{"formula": "FeW3B4", "sg": "#25", "xc": "DFT (r2SCAN)", "absolute value of the spin moment μS at the Fe site (SOC included) [Bohr magnetons]": 2.41}